First-principles data

Ga4AlSb4As (I-4m2) by DFT-LDA → cell volume per atom 26.8 Å³/atom
CdSiBi$_{2}$ (I-42d, no. 122), uniaxially strained by +2% along [100] by DFT-LDA → cell volume per atom 32.1 Å³/atom